RPBE ΔSCF on r2SCAN+rVV10 geometries gives a C atom (bonded to H and 2 C, and to Mo of the surface; C-C 1.44 to 1.46 Å, C-surface Mo 2.46 Å) of intact adsorbed PhSH on Mo(110) (clean surface) (coverage 0.89 per nm²) (remark: its lab check passed, but had no case like this; at best metastable, as a reacted form is lower) an EB(C 1s) (EF = 0, calibrated to one experimental line) of 284.85 eV.

HSE06 ΔSCF on r2SCAN+rVV10 geometries gives a C atom (in CH3O3S; bonded to 3 H and S) of the adsorbed product of the step OH* + MeSO3H → O3SMe* + H2O on amorphous SiO2 with 4.1 OH per nm² (coverage 0.69 per nm²) (remark: its lab check passed, but had no case like this; one small patch, and a learned potential made the glass; the surface is metastable, as it has a lower form; the product may have lower forms) an EB(C 1s) (adsorbate-free surface E_vac = 0, calibrated to one experimental line) of 292.17 eV.

HSE06 ΔSCF on r2SCAN+rVV10 geometries gives a C atom (bonded to 3 H and C) of intact adsorbed EtOH on bare Si(100), with buckled dimers (p(2×2)) (coverage 0.85 per nm²) an EB(C 1s) (adsorbate-free surface E_vac = 0, calibrated to one experimental line) of 291.03 eV.

RPBE ΔSCF on r2SCAN+rVV10 geometries gives a C atom (bonded to N and 2 C) of intact adsorbed aniline on Ru(0001) (clean surface) (coverage 0.99 per nm²) (remark: its lab check passed, but had no case like this) an EB(C 1s) (EF = 0, calibrated to one experimental line) of 285.83 eV.